{"formula": "tetragonal SnC5Si2", "sg": "I-4", "xc": "r2SCAN", "bulk modulus [GPa]": 224}
{"formula": "rhombohedral YNi4ZnSn2", "sg": "R-3m", "xc": "SevenNet-0 (machine-learned potential)", "bulk modulus [GPa]": 93}
{"formula": "monoclinic KAgCl3", "sg": "C2/c", "xc": "SevenNet-l3i5 (machine-learned potential)", "remark": "doubtful: it relaxed to a cell whose proportions differ from the given one's by over 8%", "bulk modulus [GPa]": 9}
{"formula": "rhombohedral Cs2K2ZnBi2", "sg": "R-3m", "xc": "PBEsol", "bulk modulus [GPa]": 11}
{"formula": "orthorhombic Sr2NiRu3Ge4", "sg": "C222", "xc": "PBEsol", "remark": "doubtful: it relaxed to a cell whose proportions differ from the given one's by over 8%", "bulk modulus [GPa]": 92}
{"formula": "Lu4Te2SeS", "sg": "P2/m", "xc": "PET-OMAD-S (machine-learned potential)", "bulk modulus [GPa]": 66}
{"formula": "orthorhombic CsLiBr2", "sg": "Immm", "xc": "PBEsol+D3", "bulk modulus [GPa]": 16}
{"formula": "tetragonal Fe2PtPdNi2", "sg": "P4/mmm", "xc": "PBEsol", "bulk modulus [GPa]": 219}
{"formula": "monoclinic Na2AgI3", "sg": "C2/m", "xc": "PBEsol", "bulk modulus [GPa]": 24}
{"formula": "monoclinic CrFe5Ni6", "sg": "C2/m", "xc": "MEAM (force field)", "bulk modulus [GPa]": 182}
{"formula": "tetragonal Ca2CuSb", "sg": "I4/mmm", "xc": "SevenNet-l3i5+D3(BJ) (machine-learned potential)", "bulk modulus [GPa]": 51}
{"formula": "tetragonal lanthanum orthoantimonate (LaSbO4)", "sg": "I41/a", "xc": "SevenNet-0 (machine-learned potential)", "bulk modulus [GPa]": 113}
{"formula": "tetragonal FeIr2Rh", "sg": "I-4m2", "xc": "PET-OMat-S (machine-learned potential)", "bulk modulus [GPa]": 211}
{"formula": "tetragonal Nb4Si4BiSb3", "sg": "I4mm", "xc": "PET-OMat-S (machine-learned potential)", "bulk modulus [GPa]": 125}
{"formula": "tetragonal ZrTiSi", "sg": "P4/nmm", "xc": "PET-OMAD-S (machine-learned potential)", "bulk modulus [GPa]": 123}
{"formula": "monoclinic Pb4SnS5", "sg": "C2/m", "xc": "PET-OMAD-S (machine-learned potential)", "bulk modulus [GPa]": 53}
{"formula": "YLuBi2O8", "sg": "C2", "xc": "PBEsol", "bulk modulus [GPa]": 140}
{"formula": "orthorhombic LaRh2Zn5", "sg": "Immm", "xc": "PET-MAD-S 1.6 (machine-learned potential)", "bulk modulus [GPa]": 81}
{"formula": "Zr2CoGe", "sg": "Pmc21", "xc": "PET-OMat-S (machine-learned potential)", "bulk modulus [GPa]": 132}
{"formula": "tetragonal MnFe8", "sg": "I4/mmm", "xc": "MEAM (force field)", "bulk modulus [GPa]": 168}
{"formula": "HfNb3In2", "sg": "P1", "xc": "PBEsol", "remark": "doubtful: it relaxed to a cell whose proportions differ from the given one's by over 8%", "bulk modulus [GPa]": 141}
{"formula": "monoclinic LiTlCl4", "sg": "C2/m", "xc": "rVV10", "bulk modulus [GPa]": 20}
{"formula": "trigonal NbV5", "sg": "P-3m1", "xc": "PET-OMat-S (machine-learned potential)", "bulk modulus [GPa]": 162}
{"formula": "Y2S2Te", "sg": "Immm", "xc": "r2SCAN", "bulk modulus [GPa]": 51}
{"formula": "rhombohedral PtCu6", "sg": "R-3", "xc": "MEAM (force field)", "bulk modulus [GPa]": 152}
{"formula": "tetragonal AuAsO4", "sg": "I-4", "xc": "MACE-MPA-0 (machine-learned potential)", "bulk modulus [GPa]": 36}
{"formula": "MnCu2Zn6", "sg": "C2/m", "xc": "PBEsol", "remark": "not the ground state", "bulk modulus [GPa]": 115}
{"formula": "body-centered cubic molybdenum", "xc": "HSE06", "bulk modulus [GPa]": 289, "lab value": "bulk modulus = 259.77 GPa (cubic, 298 K)"}
{"formula": "orthorhombic CdHfTiO5", "sg": "Cmc21", "xc": "MACE-MPA-0 (machine-learned potential)", "bulk modulus [GPa]": 140}
{"formula": "monoclinic BaSr2TeS2", "sg": "Cc", "xc": "PBEsol", "bulk modulus [GPa]": 43}
{"formula": "Cu8TiPt2", "sg": "Cm", "xc": "PET-OMat-S (machine-learned potential)", "bulk modulus [GPa]": 158}
{"formula": "Zr3Pt2NiGe3", "sg": "Imm2", "xc": "PBEsol", "bulk modulus [GPa]": 155}